Computed values

At the HSE06 level, the F_O-Ge_La associate in hexagonal lanthanum oxide (charge +1, spin 1/2, on the O site with 6 La at a mean 2.73 Å, about Cs symmetry) (remark: this charge is never the stable one) shows a net spin on all the F atoms of 0.02 electrons, a net spin on all the Ge atoms of 0.43 electrons, a net spin on all the La atoms of 0.06 electrons and a net spin on all the O atoms of 0.50 electrons.
At the r²SCAN on HSE06 geometries level, the Se_Si-F_i associate in diamond cubic silicon (charge 0, spin 1/2, about Cs symmetry) (remark: probably depends on the cell's size; sensitive to the k-mesh) shows a net spin on all the F atoms of 0.02 electrons, a net spin on all the Se atoms of 0.03 electrons and a net spin on all the Si atoms of 0.95 electrons.
According to PBEsol on HSE06 geometries, the F_O-Y_Zr associate in zircon-type ZrSiO4 (charge +1, spin 1/2, about C1 symmetry) has a net spin on all the F atoms of 0.00 electrons, a net spin on all the O atoms of 1.03 electrons, a net spin on all the Si atoms of -0.01 electrons, a net spin on all the Y atoms of 0.00 electrons and a net spin on all the Zr atoms of -0.02 electrons.
At the DD-PBE0 on HSE06 geometries level, F on O's site next to Sc on Hf's site in HfZrO4 [Pc] (polar orthorhombic phase, Hf and Zr in alternate (001) planes, charge +1, spin 1/2, on the O site with 2 Hf and 1 Zr at a mean 2.11 Å, about C1 symmetry) (remark: a lower, rearranged state exists) shows a net spin on all the F atoms of 0.00 electrons, a net spin on all the Hf atoms of -0.01 electrons, a net spin on all the O atoms of 1.04 electrons, a net spin on all the Sc atoms of -0.01 electrons and a net spin on all the Zr atoms of -0.03 electrons.
According to PBEsol on HSE06 geometries, the F_O-V_Y associate in cubic yttrium oxide (charge -1, spin 1/2, on the Y site with 6 O at a mean 2.28 Å, about C1 symmetry) (remark: this charge is never the stable one) has a net spin on all the F atoms of 0.00 electrons, a net spin on all the O atoms of 1.02 electrons and a net spin on all the Y atoms of -0.02 electrons.
According to DD-PBE0 on HSE06 geometries, F on O's site next to Hf on Ge's site in alpha-quartz GeO2 [P3121] (charge 0, spin 1/2, about C1 symmetry) (remark: this charge is never the stable one) has a net spin on all the F atoms of 0.11 electrons, a net spin on all the Ge atoms of 0.49 electrons, a net spin on all the Hf atoms of 0.05 electrons and a net spin on all the O atoms of 0.35 electrons.
According to HSE06, the Zn_In-F_i associate in bixbyite indium oxide (charge -1, spin 1/2, on the In site with 6 O at a mean 2.18 Å, about C1 symmetry) has a net spin on all the F atoms of 0.05 electrons, a net spin on all the In atoms of -0.01 electrons, a net spin on all the O atoms of 0.96 electrons and a net spin on all the Zn atoms of 0.00 electrons.
At the HSE06 level, the F_O-Ga_Mg associate in rock-salt magnesium oxide (charge +1, spin 1/2, about C4v symmetry) (remark: this charge is never the stable one) shows a net spin on all the F atoms of 0.09 electrons, a net spin on all the Ga atoms of 0.41 electrons, a net spin on all the Mg atoms of 0.08 electrons and a net spin on all the O atoms of 0.41 electrons.